niobium nitride (NbN) (Fm-3m), on the lattice of HfN by DFT (PBEsol) → electronic DOS in a window of about ±0.2 eV centered on the Fermi energy 0.560 states/eV per atom, average v_F 7.546 10⁵ m/s
Si4Ge3C (P-43m) by GFN1-xTB (tight binding) → electronic DOS in a window of about ±0.2 eV centered on the Fermi energy 0.124 states/eV per atom